Computed values

Compound & Space group & System & Functional & Remark & Result \\
\hline
zircon-type hafnium silicate & - & P$_{Si}$-P$_{Si}$ complex, lowest-energy structure taken separately for each charge & HSE06 & the pair may not be bound; not checked against measurements & formation energy change ΔE$_{form}$ at the VBM for defect charge +2 and a -1.5% hydrostatic change in cell volume -58 meV; formation energy change ΔE$_{form}$ at the VBM for defect charge +2 and a +1.5% hydrostatic change in cell volume 55 meV; change in defect formation energy at -2% biaxial strain in the (001) plane for charge state +2, with the Fermi level at the VBM 1 meV; change in defect formation energy at +2% biaxial strain in the (001) plane for charge state +2, with the Fermi level at the VBM -54 meV; change in defect formation energy at -1% strain under uniaxial stress along [100] for charge state +2, most favorable orientation, Fermi level at the VBM 5 meV; change in defect formation energy at +1% strain under uniaxial stress along [100] for charge state +2, most favorable orientation, Fermi level at the VBM -12 meV \\
hexagonal La2O3 & P-3m1 & Ni on La's site, net spin 3 μB at charge 0 and 2 μB at charge -1 & HISS & the carrier changes its orbital on the way; the host also self-traps holes; such barriers missed their lab check, and real ones can be far lower & Marcus barrier height for hole trapping at the defect with charge -1 0.03 eV \\
gaseous Sc(MeCp)3 & - & name: tris(methylcyclopentadienyl)scandium & binary-encounter-Bethe (BEB) theory on G0W0 levels//ωB97X-D3(BJ) & not checked against measurements & total ionization cross section at an incident electron energy of 50 eV 48.6 Å²; total ionization cross section at an incident electron energy of 70 eV 50.7 Å²; total ionization cross section at an incident electron energy of 100 eV 48.7 Å²; total ionization cross section at an incident electron energy of 200 eV 38.1 Å²; total ionization cross section at an incident electron energy of 500 eV 22.1 Å²; total ionization cross section at an incident electron energy of 1000 eV 13.3 Å² \\
bixbyite yttrium oxide & - & Zr$_{Y}$-O$_{i}$ complex, charge +1, on the Y site with 6 O at 2.25 to 2.33 Å, atom: O with 1 O at 1.48 Å, 1 Zr at 2.14 Å and 2 Y at 2.28 to 2.45 Å, part of the defect & PBEsol ΔSCF on r2SCAN geometries & such values missed their lab check & O 1s XPS chemical shift relative to the defect-free host 3.09 eV \\
(010) surface of non-polar orthorhombic (Pbcn) ZrO$_2$ & - & Δμ(H2O) = -1.5 eV vs. the isolated molecule at 0 K, lowest surface-energy termination found & r2SCAN+rVV10 & this method missed its lab check; the Pbcn crystal isn't quite a minimum & surface energy 1.66 J/m² \\
cubic boron arsenide & F$\bar{4}$3m, No. 216 & H$_{i}$ center, μ$_{tot}$(q = +1) = 0 μB, μ$_{tot}$(q = 0) = 1 μB & HSE06 & such values missed their lab check & PL band width W(0 K) for electron capture by the +1 state 0.25 eV; emission FWHM at 0 K for hole capture in charge state 0 0.14 eV \\
single Sb impurity atom in amorphous BN with sp² bonding & - & defect charge +2, E$_F$ at mid-gap, mean over cells (lowest-energy site in each) & PBEsol on r2SCAN geometries & not checked against measurements; the glass is a bond-switching model; the glass settled further in some cells & heat of solution relative to bulk Sb 2.44 eV; dissolution energy with respect to a free Sb atom -0.66 eV \\
aminated m-HfO$_2$(001) surface, with 3.8 nm⁻² bridging NH$_2$ and 3.8 nm⁻² bridging OH & - & recoil ejection of Hf(NH2) from the surface, Hf(NH$_2$) (bridging ligands included) given a 14.65 eV kick normal to and out of the surface, 5 Hf-O and 1 N-Hf bonds to the surface, Hf lying 2.15 Å below the top atom, 1.06 nm² lateral cell, 0 K, one MD run & r2SCAN molecular dynamics & may be off, as the trajectory didn't conserve energy well & polar emission angle of HfO(NH$_2$)(OH) on clearing the surface 21 °; E$_{trans}$,∥(HfO(NH$_2$)(OH)) on clearing the surface 0.12 eV; rovibrational kinetic energy of HfO(NH$_2$)(OH) as it clears the surface 0.94 eV; slab kinetic energy at the moment of HfO(NH$_2$)(OH) escape 2.90 eV; greatest atomic displacement in the substrate at the instant the recoiling HfO(NH$_2$)(OH) escapes 1.35 Å \\
near-interfacial Sb atom occupying one Si site in a stack of SiO$_2$ on the polar planes of 4H-SiC & - & in 4H-SiC, 1.3 Å from C-face SiO$_2$/4H-SiC(000$\bar{1}$) interface 2, site coordinated by 4 C & r²SCAN & one site in one model; shallow levels aren't counted; includes a wider rearrangement of the stack & stable charge state in the p-type limit (E$_F$ at the top of the 4H-SiC valence band) 1 e; most stable charge state when E$_F$ lies at the CBM of 4H-SiC -1 e \\
W(110), with half a layer of O in threefold hollows (2×1) & - & surface W atom (bonded to 2 O and 10 W, and to Cl of the adsorbate; 1.1 Å below the adsorbate-free surface's top heavy atom; one of 2 alike) beside the adsorbed product of the step HfCl4 → HfCl3* + Cl*, coverage 0.88 per nm² & RPBE ΔSCF on r2SCAN+rVV10 geometries & its lab check passed, but had no case like this; the product may have lower forms & W 4f7/2 binding energy (referenced to the Fermi level, calibrated to one measured line) 31.77 eV; E$_B$(W 4f7/2) − E$_B$(substrate W 4f7/2) 0.37 eV \\
clean Rh(111) & - & Ru atom (bonded to H and 6 C, and to 3 Rh of the surface) of intact adsorbed Ru(EtCp)2, coverage 1.01 × 10¹⁴ cm⁻² & RPBE ΔSCF on r2SCAN+rVV10 geometries & its lab check passed, but had no case like this; partly dissociated, with a bond stretched by over 18%; its calibration, in a metal, may not carry over; less sure for a transition metal in a compound & Ru 3d5/2 binding energy (referenced to the Fermi level, calibrated to one measured line) 279.65 eV \\
bixbyite (Ia-3) In$_2$O$_3$ with a hydroxylated (111) face carrying bridging OH at an areal density of 3.4 nm⁻² & - & Cl atom (in AlCl2; bonded to Al; accepting an H bond from O) of the adsorbed product of the step O-H* + AlCl3 → O-AlCl2* + HCl, coverage 0.56 × 10¹⁴ cm⁻² & r2SCAN ΔSCF on r2SCAN+rVV10 geometries & its lab check passed, but had no case like this; the product may have lower forms & E$_B$(Cl 2p3/2) (adsorbate-free surface E$_{vac}$ = 0, calibrated to one experimental line) 203.65 eV \\
HfZrO$_4$ (HZO) & Pc, No. 7 & Si$_{Hf}$-V$_{O}$ complex, polar orthorhombic phase, Hf and Zr in alternate (001) planes, charge -1, spin 1/2, on the O site with 2 Hf and 1 Zr at a mean 2.11 Å, about C1 symmetry, nucleus: O with 1 Hf at 2.02 Å and 2 Zr at 2.03 to 2.10 Å, 3.1 Å from the atom with the most spin & r2SCAN on HSE06 geometries & in a test radical the isotropic part was over 25% off the all-electron value & isotropic hyperfine parameter a for ¹⁷O -12.6 MHz; ¹⁷O dipolar hyperfine coupling T (A∥ = a$_{iso}$ + 2T) -1.36 MHz \\
amorphous In-Ga-Zn oxide (In:Ga:Zn = 2:1:3) & - & Zn atom (bonded to 4 O; to 3 O without the defect; 3.43 Å from the defect) at an O vacancy (charge +2; the missing O was bonded to 1 Ga and 2 Zn; nearest metals Zn at 2.0 Å, Ga at 2.4 Å, Zn at 2.7 Å, Zn at 2.8 Å and Ga at 3.3 Å) & HSE06 on r2SCAN geometries & such values missed their lab check; a learned potential made the glass; includes a lasting rearrangement of the glass & electric quadrupole interaction constant C_Q(⁶⁷Zn) 38.6 MHz \\
transition state for inward diffusion of N at Ti$_5$Si$_3$(0001) with mixed Si/Ti termination & - & 10.4×10¹⁴ N atoms/cm² adlayer (5 per cell), weakest-bound atom, others on the surface, between most stable sites at ≤ 2.15 Å and 2.15–4.3 Å depth & rev-vdW-DF2 & - & maximum displacement d$_{max}$ of any host atom in response to all N in the supercell 1.00 Å; total host strain energy E$_{strain}$ from all N atoms in the cell 3.96 eV \\
amorphous indium gallium zinc oxide with an atomic ratio of In:Ga:Zn = 1:1:2 & - & Zn atom (bonded to 4 O; 3.39 Å from the defect) at an O vacancy (charge +2; the missing O was bonded to 1 Ga and 3 Zn; nearest metals Zn at 2.1 Å, Zn at 2.3 Å, Ga at 2.9 Å, Zn at 2.9 Å and Zn at 3.4 Å) & r²SCAN & not checked against measurements; a learned potential made the glass; without the cell's charged background, about 0.2 eV higher per unit of positive charge; with the core hole its sign may differ & Zn 1s XPS binding energy shift (initial-state approximation) referenced to the mean of all Zn sites in the defect-free film 0.04 eV; Zn 1s binding energy shift in the initial-state approximation, relative to the same atom without the defect -0.14 eV \\
cuprite cuprous oxide & - & Zn$_{Cu}$-V$_{O}$ complex, charge +1, atom: Cu with 1 O at 1.93 Å, 2 Cu at 2.42 to 2.43 Å and 1 Zn at 2.48 Å, 1.5 Å from the defect & HSE06 ΔSCF on r2SCAN geometries & such values missed their lab check, which had only other elements & Cu 2p XPS chemical shift relative to the defect-free host 0.89 eV \\
Zr at the Σ13 (510) symmetric tilt grain boundary about [001] in fcc Cu & - & most open Cu substitutional site, solute coverage 1/0.98 nm⁻² & r²SCAN & this method missed its lab check & solute segregation energy, referenced to a substitutional site in bulk Cu (negative values favour segregation) -1.86 eV \\
zinc-blende gallium arsenide & - & Se$_{As}$-V$_{Ga}$ complex, lowest-energy structure taken separately for each charge & HSE06 & the spin is unsure & ΔE^f (q = 0, hydrostatic, ΔV/V$_0$ = -1.5%) -79 meV; ΔE^f (q = 0, hydrostatic, ΔV/V$_0$ = +1.5%) 59 meV; formation energy relative to the unstrained crystal at -2% biaxial strain in the (001) plane, most stable orientation, defect charge 0 -191 meV; formation energy relative to the unstrained crystal at +2% biaxial strain in the (001) plane, most stable orientation, defect charge 0 22 meV; formation enthalpy change of the defect in charge state 0 with uniaxial loading along [110] to -1% strain, preferred orientation -63 meV; formation enthalpy change of the defect in charge state 0 with uniaxial loading along [110] to +1% strain, preferred orientation -7 meV \\
MnCl$_2$ (10$\bar{1}$4) surface & - & reaction Mn* + Cl* + H2(g) → MnH* + HCl(g) at a top Mn atom (originally bonded to 5 Cl), 1.58 nm² supercell & rev-vdW-DF2//r2SCAN+rVV10 & not checked against measurements & reaction energy of the ligand's uptake 1.90 eV \\
the reaction Hf(NH3)F* → Hf(NH2)F* + H* on Hf/N-terminated HfN(100) & - & - & rev-vdW-DF2 & this method missed its lab check; the barrier may be too low, as DFT didn't follow the whole path & activation energy from the adsorbed reactant 0.21 eV \\
substitutional Au on the Ru site in amorphous Ru$_{50}$Zr$_{50}$ & - & averaged over the different sites & r²SCAN & not checked against measurements; a learned potential made the glass & substitution energy with bulk Au and bulk Ru as reference states -0.42 eV \\
pyrrole adsorbed on Si(111), with one H on each top Si atom & - & associative (non-dissociative) adsorption at 0.87 nm⁻² & RPBE-D3//r2SCAN+rVV10 & not checked against measurements & E$_{ads}$ (negative for stable adsorption) -0.32 eV \\
bare Pt(111) & - & ordered monolayer of the phosphonic acid C12H27O3P (R-PO(OH)2 → RPO3H* + ½ H2, R = dodecyl), 3.75 molecules per nm², 1 per cell & r2SCAN+rVV10 on rev-vdW-DF2 geometries & not checked against measurements & grafting energy per molecule from the vapour onto the ungrafted surface (favourable when negative) -2.00 eV; work function of the bare surface 5.84 eV \\
zero-bias MIM junction of FE Hf$_{0.5}$Zr$_{0.5}$O$_2$(001) (Pca2_1) with Mo(110) on both sides & - & film of 8 cation layers, cation-ordered alloy, lattice-matched bcc Mo, sharp interfaces and a single domain, cubic fluorite as the P = 0 reference, upward polarization, one extra H atom between bottom-counted cation planes 2 and 3, areal density (1/79) Å⁻², no net charge in the cell, plane numbering starting at the interface P points away from & r2SCAN+rVV10 & not checked against measurements & local band energy relative to E$_F$ in cation plane 7, with the defect minus without -0.05 eV; local band energy relative to E$_F$ in cation plane 8, with the defect minus without -0.01 eV \\
bare rutile SnO$_2$(110) & - & ordered monolayer of the carboxylic acid C9H18O2 (R-COOH → RCOO* + H*, R = octyl, H* on a surface anion), packing density 2.33 molecules/nm², 1 per supercell & BEEF-vdW on rev-vdW-DF2 geometries & this kind of calculation missed its lab check; sensitive to the slab's thickness; such changes were mostly too negative & work function shift ΔΦ on coating (vacuum-level step, excluding band bending) -1.89 eV \\
hydrogenated amorphous silicon carbide (a-SiC:H, 42 at.% H, Si$_{40}$C$_{44}$H$_{60}$ cell) & - & reaction Si-H + H2S → Si-SH + H2 of one molecule with one Si-H bond, one representative 1.51 Å bond, attacked Si coordinated by 1 H and 3 C, leaving H by 1 Si & PBE0-D3(BJ) on r2SCAN+rVV10 geometries & barely checked against measurements; the glass is a bond-switching model; probably about 0.2 eV too low, to judge by coupled cluster on molecules & E(TS) − E(free molecule) − E(empty glass) 2.41 eV; energy barrier relative to the most stable pre-reaction complex at the bond 2.45 eV \\
the aqueous conversion of [Ce(C5H7O2)(OH)(H2O)6]²⁺ (tricapped trigonal prismatic, singlet, ligand bound by 2 carbonyl O) to [Ce(C5H7O2)(OH)(H2O)4]²⁺ (capped trigonal prismatic, singlet, ligand bound by 2 carbonyl O) & - & balanced by liquid water; ligand, in any protonation state: acetylacetonate & PBE0-D3(BJ)/SMD//B3LYP-D4 with no outer waters & not checked against measurements & standard Gibbs energy change (ΔG°, 25 °C) -15.1 kJ mol⁻¹ \\
ZrSiO$_4$ (zirconium silicate) & I4$_1$/amd, No. 141 & Al$_{Si}$-P$_{Si}$ complex, charge +1, spin 1/2, about Cs symmetry, nucleus: Zr with 8 O at 2.12 to 2.34 Å, 2.34 Å from the atom with the most spin & DD-PBE0 on HSE06 geometries & the isotropic part lacks core polarization & ⁹¹Zr dipolar hyperfine term T (A∥ = a$_{iso}$ + 2T) 0.36 MHz \\
reaction Ru(C6H6)(chd)* → Ru(cyclo[CH2CHCHCHCHCH])(C6H6)* + H* on Al-terminated RuAl(100) precovered with 22.3 Ru per nm² & - & 1.61 nm² cell, chd: 1,3-cyclohexadiene & harmonic transition-state theory on RPBE//rev-vdW-DF2 & the barrier may be far too high, as the path may not begin at the reactant's lowest pose; the saddle has no imaginary mode on a rigid slab; the program warned about an electronic state; the search may have missed a lower arrangement of the layer; DFT didn't follow the whole path; may be too fast, as any rise to the separated fragments isn't counted & log₁₀ of the surface reaction probability per collision from the gas phase at 300 °C 0.0 \\
H$_2$O$_2$-mediated cleavage of the Si-N bond of the silicon nitride cluster model Si(NH$_2$)$_3$-N(SiH$_3$)$_2$ in water, the O-O bond of H$_2$O$_2$ staying intact & - & 3 additional explicit water molecules, 1 M etchant, associative mechanism & ωB97M-V/SMD//B3LYP-D4 & this method missed its lab check & electronic energy of INT3 (adduct) relative to the separated reactants -96.6 kJ mol⁻¹; electronic energy of the post-reactive complex measured from the reactants at infinite separation -90.1 kJ mol⁻¹ \\
the reaction CH3CH2I* → CH2CH2I* + H* on Ir(111) precovered with 1.9 hfac per nm² & - & 1.61 nm² cell, hfac: hexafluoroacetylacetonate & optB88-vdW//rev-vdW-DF2 & the same calculation in rev-vdW-DF2 missed its lab check on clean surfaces' barriers & activation energy from the adsorbed reactant 0.89 eV; transition-state energy relative to the separately adsorbed products 0.76 eV \\